Compound, Space group, Case, Method, Result, experimental value
FeIn2RuSc2, Amm2, +2.4% uniaxial strain along [100], MACE-MPA-0 (machine-learned potential), lowest ω_opt(Γ) (< 0 if imaginary) 78.59 cm-1, -
IrRhCdGa, F-43m, -, DFT-r2SCAN, lowest ω_opt(Γ) (< 0 if imaginary) 144.3 cm-1, -
O2Ti-II, Pbcn, -1.2% uniaxial strain along [010], DFT-r2SCAN, lowest ω_opt(Γ) (< 0 if imaginary) 148.3 cm-1; ε_∞ (isotropic average) 6.724; isotropically averaged refractive index n(λ → ∞) 2.593, "unstrained O2Ti (anatase, I41/amd): refractive index = 2.54 (at 550 nm); unstrained O2Ti (rutile, P42/mnm): electronic permittivity = 7.37 (weighted mean over directions)"
AgCaSi2Zn, I-4m2, "+3% biaxial strain in the (001) plane, other dimensions held", DFT-PBEsol, lowest ω_opt(Γ) (< 0 if imaginary) 72.63 cm-1, -